Na2H2ClF3 (Pm), ε_biax = +4.5% in the (001) plane by r²SCAN → calculated smallest direct gap 5.672 eV
VCr3SeS5 (P1) by PBEsol+DMFT (remark: not the ground state) → largest lasting moment of a d shell in the paramagnet 3.088 μB, largest instantaneous moment of a d shell 3.309 μB